Calculated properties

thermal ALD of Ni on Ni(111) from Ni(tmeda)Cl2, then N2H4, doses: 10 Pa for 2 s then 100 Pa for 10 s, with 5 s purges, tmeda: tetramethylethylenediamine by a mean-field microkinetic model on optB88-vdW//rev-vdW-DF2 (worse than guessing on published processes) (remark: this model missed its lab check; the model has no sink for the precursor's carbon, so any that stays limits growth; saturation is unsure, as dense layers rebuild the surface; self-limited growth) => net GPC (Ni, 400 °C) 2.7 atoms/nm²
thermal ALD of NiSi on Ni/Si-terminated NiSi(010) (axes b < a < c) from NiCp2, then SiH3Cl, doses: 10 Pa for 2 s then 100 Pa for 10 s, with 5 s purges by a mean-field microkinetic model on rev-vdW-DF2 (worse than guessing on published processes) (remark: this model missed its lab check; growth from the precursor alone may be false; the model has no sink for the precursor's carbon, so any that stays limits growth; some by-products' volatility is assumed; no growth of NiSi, with solid SiC favoured; that may be false, as this functional puts deposition too far uphill) => net GPC (Ni, 100 °C) 0.015 atoms/nm², net GPC (Si, 100 °C) 0.031 atoms/nm², net GPC (Ni, 400 °C) 0.035 atoms/nm², net GPC (Si, 400 °C) 0.069 atoms/nm²